Simulation summary

r²SCAN+rVV10 run on α-cristobalite SiO₂(101) with a single-silanol density of 4.9 nm⁻², reaction O-Zr(NEtMe)3* + NH2 → O-Zr(NEtMe)2(NMeCHMe)* + NH3 (hydrogen abstraction by a radical; following O-H* + Zr(NEtMe)4 → O-Zr(NEtMe)3* + HNEtMe; the grafted Zr is bonded to one O and one OH of the surface), periodic cell with a 1.63 nm² cross section (remark: the saddle may be that of another motion) finished: calculated energy gap of the thin slab including surface states at the reaction's saddle point = 1.67 eV
DD-r²SCAN run on diamond cubic Si (Fd-3m), Pt on Si's site next to interstitial O, in its lowest form at each charge finished: relaxation volume for q = -1, E_F at the VBM = 10.1 Å^3, Ω_rel for q = -1 with E_F at the conduction-band minimum = 12.8 Å^3, lowest (most negative or least positive) strain derivative of the formation energy among defect orientations, (001) biaxial tension, charge state -1, Fermi level at the valence band maximum = -126 meV/%, largest (most positive) strain derivative of the formation energy among defect orientations, (001) biaxial tension, charge state -1, Fermi level at the valence band maximum = 16 meV/%, minimum ∂E_form/∂ε over orientations, uniaxial tension along [110] with lateral relaxation, charge state -1, Fermi level at E_v = -141 meV/%, strain coefficient of the formation energy (tension positive) for uniaxial loading along [110] with free lateral relaxation, most positive over orientations, charge -1, Fermi level at E_V = 23 meV/%
DD-RSH-CAM run on ordered Ga₀.₁₂₅Al₀.₈₇₅N (Cm), lead incorporated on the aluminum sublattice (PbAl), ordered alloy, Wyckoff position 2a, coordinated by 4 N at an average distance of 1.90 Å finished: d_NN(Pb–N) at q = +1 = 2.10 Å, off-centre displacement of the Pb atom at charge +1 = 0.00 Å, d_NN(Pb–N) at q = 0 = 2.20 Å, off-centre displacement of the Pb atom at charge 0 = 0.04 Å, d_NN(Pb–N) at q = -1 = 2.25 Å, off-centre displacement of the Pb atom at charge -1 = 0.12 Å
r2SCAN run on cubic In₂O₃, molybdenum–vacancy defect pair (MoIn–VIn), 6-fold O-coordinated In site (mean distance 2.19 Å) and 6-fold O-coordinated In site (mean distance 2.19 Å), total magnetic moment 0 μB for q = +2 and 1 μB for q = +1, metastable configuration for q = +1 (remark: one charge is never the lowest (negative U); the host also self-traps holes; such energies were too low in their lab check) finished: vertical emission energy for radiative hole capture at charge state +1 = 0.65 eV
r²SCAN on HSE06 geometries run on monoclinic HfO2 (P21/c), S on O's site next to Zr on Hf's site, charge +1, spin 1/2, on the O site with 3 Hf at a mean 2.08 Å, about C1 symmetry (remark: this charge is never the stable one) finished: integrated spin density summed over all Hf sites = 0.00 electrons, integrated spin density summed over all O sites = 0.45 electrons, integrated spin density summed over all S sites = 0.53 electrons, integrated spin density summed over all Zr sites = 0.02 electrons
DD-r²SCAN run on alpha-Al₂O₃, silicon incorporated on the aluminum sublattice (SiAl), spin-polarized, total moment 0 μB at charge state +1 and 1 μB at charge state 0 (remark: one charge is never the lowest (negative U); such values missed their lab check) finished: E_abs for electron photoemission to the conduction band from q = 0 (vertical) = 4.60 eV, vertical emission energy for radiative hole capture at charge state 0 = 5.55 eV
rev-vdW-DF2 run on elementary step *MoH₂ → *MoH + *H on tetragonal-phase MoSi₂(110) with mixed Mo/Si termination (remark: this method puts whole depositions too far uphill) finished: reaction energy with each species adsorbed separately = 0.77 eV
HSE06 on r²SCAN geometries run on a-In–Ga–Zn–O with cation ratio In:Ga:Zn = 10:1:1, O atom (neighbours Zn at 1.88 Å (which has 4 O), In at 2.08 Å (6 O), Zn at 2.11 Å (5 O), In at 2.40 Å (6 O); 2.57 Å from the defect) at interstitial H (charge -1; as H on metal; nearest metals Zn at 1.8 Å, In at 1.9 Å, In at 2.9 Å, In at 3.3 Å and In at 3.4 Å) (remark: such values missed their lab check; a learned potential made the glass; the structure isn't a minimum in HSE06; usually not the lowest form at this charge) finished: ¹⁷O quadrupolar coupling constant C_Q = -1.97 MHz, electric field gradient asymmetry parameter = 0.51